Computed values

## YGaI (yttrium gallium iodide) (P-3m1, No. 164)
rev-vdW-DF2 results
D_calc: 5.54 g cm⁻³
energy above the convex hull of competing phases: -62 meV atom⁻¹
DOS(E_F): 0.22 per eV per atom

## Pb7MgAl16Te32 (I422)
HSEsol results
D_calc: 5.78 g cm⁻³

## BiFe7(PO4)8 (P1, No. 1)
r2SCAN+U results
D_calc: 3.05 g cm⁻³
energy above the convex hull of competing phases: 49 meV atom⁻¹

## PbY2Te4 (lead yttrium telluride) (P2/m, No. 10)
r2SCAN+rVV10 results
D_calc: 5.99 g cm⁻³
energy above the convex hull of competing phases: 35 meV atom⁻¹
E_coh: 4.41 eV per atom

## Sr5O4 (strontium oxide) (I4/m, No. 87)
r²SCAN results
D_calc: 4.60 g cm⁻³
energy above the convex hull of competing phases: 94 meV atom⁻¹
E_coh: 4.81 eV per atom

## HfTa2Se6 (hafnium tantalum selenide) (C2/m, No. 12)
r2SCAN+D4 results
D_calc: 7.98 g cm⁻³
energy above the convex hull of competing phases: 45 meV atom⁻¹
DOS(E_F): 0.51 per eV per atom

## KSmO2 (potassium samarium oxide) (R-3m, No. 166)
r²SCAN results
D_calc: 5.38 g cm⁻³
energy above the convex hull of competing phases: -130 meV atom⁻¹
observed: density 5.43 g/cm³ (α-NaFeO2 type, powder, directly measured, not X-ray density)

## Ca5Al2Sb6 (Pbam)
r²SCAN results
D_calc: 4.30 g cm⁻³
energy above the convex hull of competing phases: -17 meV atom⁻¹
E_coh: 3.48 eV per atom
observed: density 4.26 g/cm³ (Ca5Ga2As6 type, single crystal, directly measured density, not X-ray)

## NaBa7Nb4V4O24 (Cm, No. 8)
HSE06 results
D_calc: 6.23 g cm⁻³
energy above the convex hull of competing phases: 22 meV atom⁻¹

## Ba6Ag5 (Immm)
revTPSS results
D_calc: 5.76 g cm⁻³
DOS(E_F): 0.99 per eV per atom

## Nb5Se (niobium selenide) (Cmmm, No. 65), non-spin-polarized
r²SCAN results
D_calc: 8.59 g cm⁻³
DOS(E_F): 0.79 per eV per atom

## BaRh2Si9 (barium rhodium silicide) (C2/c, No. 15)
r²SCAN results
D_calc: 4.75 g cm⁻³
energy above the convex hull of competing phases: 11 meV atom⁻¹
E_coh: 4.97 eV per atom

## CuInTe2 (I-42d)
r²SCAN results
D_calc: 5.94 g cm⁻³
energy above the convex hull of competing phases: -31 meV atom⁻¹
E_coh: 3.07 eV per atom
observed: density 6.1 g/cm³ (chalcopyrite), cohesive energy 2.78 eV per atom (heat of atomization)

## B-diniobium pentoxide (C2/c, No. 15)
r²SCAN results
D_calc: 5.22 g cm⁻³
E_coh: 6.76 eV per atom
observed: density 5.29 g/cm³ (B, X-ray); Nb2O5 (phase not stated): cohesive energy 6.85 eV per atom (atomization enthalpy at 298 K, from measured heats, thermochemical cycle)

## Lu2MgS4 (Pnma)
r²SCAN results
D_calc: 5.45 g cm⁻³
energy above the convex hull of competing phases: 77 meV atom⁻¹
E_coh: 5.22 eV per atom

## RuTaO4 (ruthenium tantalum oxide) (Cmmm, No. 65)
r²SCAN results
D_calc: 8.47 g cm⁻³
energy above the convex hull of competing phases: 114 meV atom⁻¹
E_coh: 6.41 eV per atom
DOS(E_F): 0.09 per eV per atom

## Lu15ScZr16O56 (lutetium scandium zirconium oxide) (C2, No. 5)
r²SCAN results
D_calc: 6.05 g cm⁻³
energy above the convex hull of competing phases: 136 meV atom⁻¹
E_coh: 7.30 eV per atom

## FeVTe2 (Pmna)
r2SCAN+rVV10 results
D_calc: 6.34 g cm⁻³
energy above the convex hull of competing phases: 67 meV atom⁻¹
E_coh: 4.06 eV per atom
DOS(E_F): 0.12 per eV per atom

## TiNb3O6 (titanium niobium oxide) (R-3, No. 148)
r2SCAN+U results
D_calc: 5.36 g cm⁻³
energy above the convex hull of competing phases: -42 meV atom⁻¹

## SrCaZn2As3 (strontium calcium zinc arsenide) (C2/m, No. 12)
r²SCAN results
D_calc: 5.03 g cm⁻³
energy above the convex hull of competing phases: 3 meV atom⁻¹
E_coh: 3.16 eV per atom

## ordered BeTe0.5Se0.5 (I-42d, No. 122)
r²SCAN results
D_calc: 4.71 g cm⁻³
energy above the convex hull of competing phases: 28 meV atom⁻¹
E_coh: 3.77 eV per atom

## Zr3O (R32)
LDA results
D_calc: 7.08 g cm⁻³
energy above the convex hull of competing phases: -12 meV atom⁻¹
DOS(E_F): 0.46 per eV per atom

## Na2AgGdBr6 (sodium silver gadolinium bromide) (P21/c, No. 14)
r2SCAN+rVV10 results
D_calc: 4.64 g cm⁻³
energy above the convex hull of competing phases: 25 meV atom⁻¹
E_coh: 3.48 eV per atom

## AcN (P63mc)
r²SCAN results
D_calc: 8.02 g cm⁻³
energy above the convex hull of competing phases: -173 meV atom⁻¹
E_coh: 5.45 eV per atom